Simulation summary

Q: What does r2SCAN+D3(BJ) give for a substitutional Sb impurity at the Ti site in ordered Hf0.5Ti0.5Se2 (P2/m) (1 in 4)?
A: The a-axis lattice constant is 6.091 angstrom, the b-axis lattice constant is 3.706 angstrom, the c lattice constant is 6.421 angstrom, the average bond length at the dopant site (6 nearest neighbors) is 2.738 angstrom and the volume change per atom is 2.606 %.

Task: estimate the DFT (r2SCAN) result for ZrNb2Al (P4/mmm).
Answer: a-axis lattice constant 4.019 angstrom and c lattice constant 4.611 angstrom

Task: estimate the DFT-PBEsol result for a substitutional Cd impurity at the In site in U2Pt2In (P4/mbm) (16.7% Cd) (remark: not the ground state).
Answer: a-axis lattice constant 7.693 angstrom, c lattice constant 3.569 angstrom, average bond length at the dopant site (14 nearest neighbors) 3.288 angstrom and volume change per atom -0.102 %

Q: What does DFT (r2SCAN) give for Ni substituting for Pd in V7Pd (I4/mmm) (1 in 4)?
A: The a-axis lattice constant is 4.211 angstrom, the c lattice constant is 11.93 angstrom, the average bond length at the dopant site (8 nearest neighbors) is 2.568 angstrom and the volume change per atom is -0.961 %.

Q: What does DFT-PBEsol give for LiSnPbCl5 (P1)?
A: The a-axis lattice constant is 5.638 angstrom, the b-axis lattice constant is 6.659 angstrom, the c lattice constant is 6.934 angstrom, the theoretical density is 3.800 g/cc, the mean NN distance is 2.563 angstrom and the average nearest-neighbor distance around Sn (CN = 6) is 2.837 angstrom.

Task: estimate the DFT (r2SCAN) result for a substitutional Ni impurity at the Co site (next to 12 Co) in Co7Pt (Fm-3m) (1 in 28).
Answer: a-axis lattice constant 7.179 angstrom, average bond length at the dopant site (12 nearest neighbors) 2.545 angstrom and volume change per atom -0.066 %

Q: What does r2SCAN+D3(BJ) give for Sb2Se3 (C2/m)?
A: The a-axis lattice constant is 6.967 angstrom, the b-axis lattice constant is 4.022 angstrom, the c lattice constant is 9.926 angstrom, the theoretical density is 5.900 g/cc, the mean NN distance is 2.826 angstrom and the average nearest-neighbor distance around Se (CN = 3) is 2.852 angstrom.
When Sb2Se3 (orthorhombic, Pnma) is measured, the density is 5.84 g/cm³.

Task: estimate the DFT (r2SCAN) result for La2Rh4ZnGa3 (P-4m2).
Answer: a-axis lattice constant 4.312 angstrom and c lattice constant 10.08 angstrom